Crystal  Symmetry  Theory  Result
Tl2ZrS3  P21/m  r2SCAN+rVV10  bulk elastic modulus 38 GPa
BiTa₂O₆F  Imma, #74  r2SCAN+rVV10  net magnetization 0.00 μB per atom
FeSi₁₇N₂₄  Pm, #6  PBE0  volume per atom 10.5 A^3/atom
La₂MoN₃  Immm, #71  r²SCAN  shear elastic modulus 80 GPa; tensile modulus 204 GPa